First-principles data

| Compound | System | Method | Remark | Result |
|---|---|---|---|---|
| InGaZnO4 (amorphous, quench rate = 270 K/ps) | O atom (neighbours Ga at 1.87 Å (which has 5 O), In at 2.05 Å (5 O), In at 2.14 Å (6 O); 1.94 Å from the defect) at an O vacancy (charge +2; the missing O was bonded to 3 In; nearest metals In at 2.3 Å, In at 2.5 Å, In at 2.7 Å, In at 3.2 Å and Ga at 3.5 Å), 1 eV broadening, energies calibrated against the measured ZnO peak | r2SCAN with a full core hole | such values missed their lab check; a learned potential made the glass | onset of the O K-edge absorption (where the cross-section reaches 0.25 Mb) 531.29 eV; centroid of the O K-edge absorption (over 528 to 548 eV) 538.79 eV; peak energy of the O K-edge absorption (1st of 4 peaks) 533.6 eV; peak energy of the O K-edge absorption (2nd of 4 peaks) 537.8 eV; peak energy of the O K-edge absorption (3rd of 4 peaks) 540.5 eV; peak energy of the O K-edge absorption (4th of 4 peaks) 546.3 eV |
| amorphous In-Ga-O with In:Ga = 3:1 | O atom (neighbours In at 1.99 Å (which has 4 O), In at 2.05 Å (5 O), In at 2.13 Å (6 O); 2.01 Å from the defect) at an O vacancy (charge +2; the missing O was bonded to 3 In; nearest metals In at 2.2 Å, In at 2.3 Å, In at 2.3 Å, In at 3.6 Å and In at 3.6 Å), 1 eV broadening, energies calibrated against the measured ZnO peak | r2SCAN with half a core hole | such values missed their lab check; a learned potential made the glass | onset of the O K-edge absorption (where the cross-section reaches 0.25 Mb) 530.97 eV; centroid of the O K-edge absorption (over 528 to 548 eV) 538.80 eV; peak energy of the O K-edge absorption (1st of 3 peaks) 533.6 eV; peak energy of the O K-edge absorption (2nd of 3 peaks) 539.4 eV; peak energy of the O K-edge absorption (3rd of 3 peaks) 545.6 eV |
| amorphous In-Zn-O with In:Zn = 1:3 | O atom (neighbours Zn at 1.98 Å (which has 4 O), Zn at 2.00 Å (4 O), Zn at 2.06 Å (4 O), Zn at 2.09 Å (4 O)), sample 1, generated by quenching, no defect introduced, smeared by 1 eV, energy axis anchored to the peak position measured for ZnO | r2SCAN with half a core hole | such values missed their lab check; a learned potential made the glass | onset of the O K-edge absorption (where the cross-section reaches 0.25 Mb) 531.87 eV; centroid of the O K-edge absorption (over 528 to 548 eV) 538.51 eV; peak energy of the O K-edge absorption (1st of 3 peaks) 534.3 eV; peak energy of the O K-edge absorption (2nd of 3 peaks) 538.7 eV; peak energy of the O K-edge absorption (3rd of 3 peaks) 542.9 eV |
| amorphous In-Ga-Zn oxide (In:Ga:Zn = 3:1:2) | O atom (neighbours Ga at 1.85 Å (which has 4 O), Zn at 2.04 Å (4 O), In at 2.19 Å (6 O)), defect-free, quenched sample 1, 1 eV broadening, energy scale calibrated to ZnO's measured peak | LAK with a full core hole on r2SCAN geometries | such values missed their lab check; a learned potential made the glass | onset of the O K-edge absorption (where the cross-section reaches 0.25 Mb) 531.60 eV; centroid of the O K-edge absorption (over 528 to 548 eV) 538.07 eV; peak energy of the O K-edge absorption (the only peak) 533.9 eV |